{"formula": "BaLaTe2", "sg": "R-3m", "case": "(11-20) surface, 7.0 Å film", "xc": "HSE06", "work function [eV]": 2.5}
{"formula": "Mo5B3", "sg": "Fmmm", "case": "Ga substituting for B (10-fold site), 1 in 12", "xc": "SG4", "substitutional energy [eV]": 0.8}
{"formula": "La2Pd2Sn", "sg": "P4/mbm", "case": "(100) surface, 7.8 Å film", "xc": "r2SCAN+SOC", "work function [eV]": 2.6}
{"formula": "YPt2Ga", "case": "(10-10) surface slab, thickness: approx. 11 Å, indexing: ordered cell, substitution: Ni for outermost Pt", "xc": "r2SCAN", "D(E) averaged from about 0.2 eV below to about 0.2 eV above E_F [states/eV per atom]": 0.547}
{"formula": "BaCrS2", "sg": "No. 129", "xc": "HSE06", "maximum site-projected spin moment [μB]": 3.503}
{"formula": "Cd4ZnSe2Te3", "sg": "Imm2", "xc": "r2SCAN", "lattice parameter a [Å]": 4.455, "unit cell dimension b [Å]": 4.456, "length of lattice vector c [Å]": 31.47}
{"formula": "Nb2BGe", "sg": "No. 194", "xc": "r2SCAN", "lattice parameter a [Å]": 3.298, "length of lattice vector c [Å]": 12.65}
{"formula": "Ti3WAl2C2", "sg": "No. 156", "xc": "MS-B86bl", "remark": "doubtful: it includes the strain energy of another functional's geometry", "E_f [eV atom⁻¹]": -0.6}
{"formula": "TlIn2WO3F3", "sg": "No. 146", "xc": "PBEsol", "remark": "doubtful: the cell and its end members may not have kept one structure", "energy of mixing ΔE_mix (reference states: Tl3WO3F3 and In3WO3F3, both in space group R3) [meV atom⁻¹]": 2.595}
{"formula": "WTi2VO8", "sg": "No. 65", "case": "N substituting for O (next to 2 Ti and 1 V), 1 out of 16", "xc": "HSE06", "remark": "not the ground state; doubtful: it includes the strain energy of another functional's geometry", "substitutional energy [eV]": 3.1}
{"formula": "Ba2Zn6Sn3", "sg": "No. 157", "case": "La substituting for Ba, 1 out of 6", "xc": "HSE06", "D(E) averaged from about 0.4 eV below to about 0.4 eV above E_F [states/eV per atom]": 0.210}
{"formula": "Sr2Pd2Bi3", "sg": "C2/m", "case": "(100) surface, 15.9 Å film", "xc": "r2SCAN", "surface energy per unit area [J/m^2]": 0.4}
{"formula": "Cu3Ge", "sg": "P63/mmc", "xc": "MACE-MPA-0 (machine-learned potential)", "E_f [eV atom⁻¹]": 0.0}
{"formula": "NbTi5C6", "sg": "No. 10", "case": "neutral C monovacancy (site 2 of 4), vs. pure elements, 24 atoms/cell", "xc": "LDA", "remark": "doubtful: it includes the strain energy of another functional's geometry", "ΔE_f [eV]": 1.1}
{"formula": "CeTi2O6", "sg": "P-31m", "case": "(11-20) surface, 5.1 Å film", "xc": "HSE12", "valence band maximum below the vacuum level [eV]": 8.2}
{"formula": "Pt2Pd3Zn2", "sg": "No. 12", "case": "(100)-oriented surface, 8.7 Å slab", "xc": "HSE06", "remark": "doubtful: it includes the strain energy of another functional's geometry", "surface energy per unit area [J/m^2]": 1.6}
{"formula": "Hf4GaAsN2", "sg": "No. 187", "case": "(11-20)-oriented surface, 8.2 Å slab", "xc": "r2SCAN", "D(E) averaged from about 0.2 eV below to about 0.2 eV above E_F [states/eV per atom]": 0.478}
{"formula": "Ag2BiSbO2S2", "sg": "No. 74", "xc": "rev-vdW-DF2", "average volume per atom [A^3/atom]": 17}
{"formula": "UCoAs2", "sg": "No. 129", "case": "neutral N interstitial defect, periodic cell with 32 atoms", "xc": "r2SCAN", "remark": "doubtful", "D(E) averaged from about 0.4 eV below to about 0.4 eV above E_F [states/eV per atom]": 0.649, "spin polarization around the Fermi energy [%]": -22.16, "total spin moment per cell [μB]": 2.465, "maximum site-projected spin moment [μB]": 1.987}
{"formula": "Sc2InN3", "sg": "No. 47", "case": "neutral Sc-on-In antisite, vs. pure elements, 48 atoms/cell", "xc": "PBEsol", "ΔE_f [eV]": -4.7}
{"formula": "ordered Cd0.5Hg0.5Se0.5Te0.5", "sg": "No. 115", "xc": "r2SCAN", "lattice parameter a [Å]": 4.513, "length of lattice vector c [Å]": 12.65}
{"formula": "Sc3CAs", "sg": "No. 63", "xc": "r2SCAN", "D(E) averaged from about 0.4 eV below to about 0.4 eV above E_F [states/eV per atom]": 0.664}
{"formula": "TiPt2Zn2", "sg": "No. 12", "case": "(110)-oriented surface, 9.8 Å slab", "xc": "r2SCAN", "calculated E_g [eV]": 0.0}
{"formula": "ordered Sn0.125Si0.875C", "sg": "No. 5", "case": "neutral C-on-Si antisite (site 2 of 4), periodic cell with 48 atoms", "xc": "GFN1-xTB (tight binding)", "calculated max. energy gap near E_F [eV]": 1.932, "calculated HOMO-LUMO energy gap ΔE_HL [eV]": 1.932}